{"compound": "YFe", "space_group": "P63/mmc", "method": "r²SCAN+rVV10", "DOS at E_F [per eV per atom]": 0.79}
{"compound": "Mg4Ag15Sn", "space_group": "P4/mmm", "method": "DFT-r2SCAN", "DOS at E_F [per eV per atom]": 0.32}
{"compound": "Ba9In3O2", "space_group": "P-3m1", "method": "DFT-r2SCAN", "DOS at E_F [per eV per atom]": 0.95}
{"compound": "MgRuRhSb", "space_group": "F-43m", "method": "DFT-r2SCAN", "DOS at E_F [per eV per atom]": 0.41}
{"compound": "PdPtGa4", "space_group": "P4/mmm", "method": "DFT-r2SCAN", "DOS at E_F [per eV per atom]": 0.35}
{"compound": "V7Mo", "space_group": "R-3m", "method": "DFT-r2SCAN", "DOS at E_F [per eV per atom]": 1.27}
{"compound": "V2Mo3", "space_group": "R-3m", "method": "DFT-r2SCAN", "DOS at E_F [per eV per atom]": 0.57}
{"compound": "LiHfPd6", "space_group": "P4/mmm", "method": "DFT-r2SCAN", "DOS at E_F [per eV per atom]": 0.83}
{"compound": "Mn4Pd5Au", "space_group": "C2/m", "method": "DFT-r2SCAN", "DOS at E_F [per eV per atom]": 0.18}
{"compound": "Li2PtGa2", "space_group": "R-3m", "method": "DFT-r2SCAN", "DOS at E_F [per eV per atom]": 0.24}
{"compound": "A15 Ta3Ge", "method": "DFT-r2SCAN", "DOS at E_F [per eV per atom]": 1.21}
{"compound": "La3Rh8Pt", "space_group": "R-3m", "method": "DFT-r2SCAN", "DOS at E_F [per eV per atom]": 0.85}
{"compound": "Y3Ir4Sn4", "space_group": "Immm", "method": "DFT-r2SCAN", "DOS at E_F [per eV per atom]": 0.52}
{"compound": "Fe2Ni6Au", "space_group": "C2/m", "method": "DFT-r2SCAN", "DOS at E_F [per eV per atom]": 0.75}
{"compound": "Ca2Ru2Si2B", "space_group": "C2/m", "method": "DFT-r2SCAN", "DOS at E_F [per eV per atom]": 0.31}
{"compound": "ScMgNiPt", "space_group": "F-43m", "method": "DFT-r2SCAN", "DOS at E_F [per eV per atom]": 0.61}
{"compound": "Rh2FeGa", "space_group": "P4/mmm", "method": "DFT-r2SCAN", "DOS at E_F [per eV per atom]": 0.31}
{"compound": "LaAg2F6", "space_group": "C2/m", "method": "DFT-r2SCAN", "DOS at E_F [per eV per atom]": 0.24}
{"compound": "ScHfZn6", "space_group": "Amm2", "method": "DFT-r2SCAN", "DOS at E_F [per eV per atom]": 0.37}
{"compound": "CaCuGaGe2", "space_group": "I-4m2", "method": "DFT-r2SCAN", "DOS at E_F [per eV per atom]": 0.21}
{"compound": "Sr2Ag3Zn", "space_group": "Fmmm", "method": "DFT-r2SCAN", "DOS at E_F [per eV per atom]": 0.50}
{"compound": "Y4RhCu2Zn", "space_group": "R-3m", "method": "DFT-r2SCAN", "DOS at E_F [per eV per atom]": 0.61}
{"compound": "Nb7P4", "space_group": "C2/m", "method": "DFT-r2SCAN", "DOS at E_F [per eV per atom]": 0.53}
{"compound": "MgPd14Cu", "space_group": "Amm2", "method": "DFT-r2SCAN", "DOS at E_F [per eV per atom]": 1.04}